## zinc-blende cadmium(II) telluride in F-43m, complex formed by a vacant Cd site and substitutional P on the Te site, charge state -2, C_3v symmetry
r2SCAN results
average P–Cd bond length (3 bonds of the defect P, 64-site supercell, single k-point): 2.522 Å
total spin magnetic moment: 1 μB